Calculated properties

Mn2FeCo (P4/mmm), -1% uniaxial strain along [001] by MACE-MPA-0 (machine-learned potential) → strain energy 0.532 meV/atom, σ (uniaxial, tension positive) -1.506 GPa